Simulation summary

Compound	System	Theory	Remark	Zr 3d5/2 BE (vs. E$_{vac}$ of the adsorbate-free surface, one-point calibration to experiment) [eV]
amorphous SiO2 with 4.1 Si-CH3 per nm²	Zr atom (in a molecule with no bond to the surface; bonded to 3 N and 5 C) of intact adsorbed ZrCp(NMe2)3, coverage 0.69 per nm²	HSE06 ΔSCF on r2SCAN+rVV10 geometries	its lab check passed, but had no case like this; one small patch, and a learned potential made the glass; its calibration, in a metal, may not carry over; less sure for a transition metal in a compound	184.74
hydroxylated monoclinic HfO2(-111), with 2.3 terminal OH and 2.3 bridging OH per nm²	Zr atom (in C6H18N3Zr; bonded to 3 N, and to 2 O of the surface) of reacted Zr(NMe2)4 (split into C6H18N3Zr (on Hf and O) and C2H7N (with H from the slab, with no bond to the surface)), coverage 0.76 per nm²	PBEsol ΔSCF on r2SCAN+rVV10 geometries	its lab check passed, but had no case like this; its calibration, in a metal, may not carry over; other products may be lower; less sure for a transition metal in a compound	185.46